Within PBEsol on r²SCAN+rVV10 geometries, a (001)-oriented TiO2/SnO2 superlattice in the rutile structure (3 and 1 cation planes in turn, stress-free, space group Imma, the ideal rutile cell's axes a ≤ b) (remark: this method missed its lab check) is found to have an a-axis high-frequency permittivity ε∞ of 6.25, an ε∞ along b of 6.25 and an optical permittivity ε∞ along c of 7.30. perovskite BaTiO3 with 2 Ca for Ba in 8 formula units (one quasi-random cell, stress-free, space group P4mm, pseudocubic axes a ≤ b ≤ c) was studied in DFT-PBEsol (remark: the same calculation in PBEsol on the r2SCAN+rVV10 structure missed its lab check), where its a-axis high-frequency permittivity ε∞ equals 6.24, its ε∞ along b equals 6.24 and its optical permittivity ε∞ along c equals 5.54. TiO2 (rutile) ((100) film strained 50% of the way to the lattice of MoO2, space group Pnnm, the ideal rutile cell's axes) was studied in PBEsol on r²SCAN+rVV10 geometries (remark: this method missed its lab check), where its a-axis high-frequency permittivity ε∞ equals 7.04, its ε∞ along b equals 7.26 and its optical permittivity ε∞ along c equals 8.83. an anatase TiO2 supercell of 16 formula units with 1 Ba and 2 Ta substituting for Ti (lowest in energy of the arrangements tried, cell shape and volume relaxed, space group P1, parent anatase cell axes with a ≤ b) was studied in DFT (LDA) (remark: the same calculation in PBEsol on the r2SCAN+rVV10 structure missed its lab check), where its a-axis high-frequency permittivity ε∞ equals 6.16, its ε∞ along b equals 6.21 and its optical permittivity ε∞ along c equals 5.56. Within DFT-PBEsol, the perovskite phase of CaTiO3 (P21/m film in (001) orientation, in-plane lattice locked to SrVO3, pseudocubic axes labeled so that a ≤ b) (remark: the same calculation in PBEsol on the r2SCAN+rVV10 structure missed its lab check; its symmetry isn't settled) is found to have an a-axis high-frequency permittivity ε∞ of 6.29, an ε∞ along b of 6.28 and an optical permittivity ε∞ along c of 6.29. the RP-type layered perovskite Sr2ZrO4 (cell and ions fully relaxed at 0 GPa, P42/ncm, Ruddlesden-Popper prototype axes ordered a ≤ b) was studied in PBEsol on r²SCAN+rVV10 geometries (remark: this method missed its lab check), where its a-axis high-frequency permittivity ε∞ equals 4.22, its ε∞ along b equals 4.22 and its optical permittivity ε∞ along c equals 4.18. Within DFT-PBEsol, a (001)-oriented TiO2/ZrO2 superlattice in the rutile structure (Amm2 phase at zero stress, repeating sequence of 3 and 3 cation layers, undistorted rutile axes chosen with a ≤ b) (remark: the same calculation in PBEsol on the r2SCAN+rVV10 structure missed its lab check) is found to have an a-axis high-frequency permittivity ε∞ of 5.85, an ε∞ along b of 5.85 and an optical permittivity ε∞ along c of 6.74. TiO2 (anatase, 8 f.u.) with Gd on 1 of the Ti sites and F on 1 of the O sites (configuration: lowest energy found, stress: zero, space group: Cm, axes: ideal anatase with a ≤ b) was studied in DFT (LDA) (remark: the same calculation in PBEsol on the r2SCAN+rVV10 structure missed its lab check), where its a-axis high-frequency permittivity ε∞ equals 5.77, its ε∞ along b equals 6.27 and its optical permittivity ε∞ along c equals 5.70. a (001)-oriented TiO2/SnO2 superlattice in the rutile structure (1 and 1 cation planes in turn, stress-free, space group Cmm2, the ideal rutile cell's axes a ≤ b) was studied in DFT (LDA) (remark: the same calculation in PBEsol on the r2SCAN+rVV10 structure missed its lab check), where its a-axis high-frequency permittivity ε∞ equals 5.32, its ε∞ along b equals 5.32 and its optical permittivity ε∞ along c equals 6.32. perovskite CaZrO3 ((001) film at -2% biaxial strain, space group P21/m, pseudocubic axes a ≤ b) was studied in PBEsol on r²SCAN+rVV10 geometries (remark: this method missed its lab check), where its a-axis high-frequency permittivity ε∞ equals 4.72, its ε∞ along b equals 4.62 and its optical permittivity ε∞ along c equals 4.74. Within PBEsol on r²SCAN+rVV10 geometries, rutile-phase TiO2 with 1 substitutional Si on the Ti sublattice per 8-formula-unit supercell ((110) thin film strained to match SnO2 in plane, space group P1, a ≤ b in the ideal rutile setting) (remark: this method missed its lab check; for one orientation of the dopants) is found to have an a-axis high-frequency permittivity ε∞ of 5.94, an ε∞ along b of 5.82 and an optical permittivity ε∞ along c of 6.41. rutile-phase TiO2 with 5 substitutional Ge on the Ti sublattice per 8-formula-unit supercell (one quasi-random cell, stress-free, space group Immm, the ideal rutile cell's axes a ≤ b) was studied in PBEsol on r²SCAN+rVV10 geometries (remark: this method missed its lab check), where its a-axis high-frequency permittivity ε∞ equals 5.36, its ε∞ along b equals 5.36 and its optical permittivity ε∞ along c equals 6.12. anatase-type TiO2 with 2 substitutional N and 1 vacancy, all on the O sublattice, per 8-formula-unit cell (most stable ordering identified (C2/m), optimized at zero stress, undistorted anatase axes labeled so that a ≤ b) was studied in PBEsol on r²SCAN+rVV10 geometries (remark: this method missed its lab check), where its a-axis high-frequency permittivity ε∞ equals 6.34, its ε∞ along b equals 6.40 and its optical permittivity ε∞ along c equals 6.35. Within DFT-PBEsol, perovskite SrTiO3 with 1 Zr for Ti in 4 formula units ((111) film at 0% biaxial strain, space group P1, pseudocubic axes a ≤ b ≤ c) (remark: the same calculation in PBEsol on the r2SCAN+rVV10 structure missed its lab check; for one orientation of the dopants) is found to have an a-axis high-frequency permittivity ε∞ of 5.59, an ε∞ along b of 5.60 and an optical permittivity ε∞ along c of 5.47. Within DFT (LDA), a rutile TiO2 supercell (16 formula units) containing 1 oxygen vacancy and 2 La substituting for Ti (lowest-energy configuration found, relaxed to zero stress, space group P1, parent rutile axes with a ≤ b) (remark: the same calculation in PBEsol on the r2SCAN+rVV10 structure missed its lab check; the rutile cell is partly reconstructed; the rutile cell can't hold a distortion that may lower it) is found to have an a-axis high-frequency permittivity ε∞ of 6.23, an ε∞ along b of 6.22 and an optical permittivity ε∞ along c of 7.06. Within PBEsol on r²SCAN+rVV10 geometries, a rutile TiO2 supercell (16 formula units) containing 1 oxygen vacancy and 2 Al substituting for Ti (most stable configuration found, (101)-oriented film at 50% of the strain needed to lattice-match SnO2, P1 symmetry, axes of the ideal rutile cell) (remark: this method missed its lab check; the rutile cell can't hold a distortion that may lower it; for one orientation of the dopants) is found to have an a-axis high-frequency permittivity ε∞ of 5.98, an ε∞ along b of 5.99 and an optical permittivity ε∞ along c of 7.47.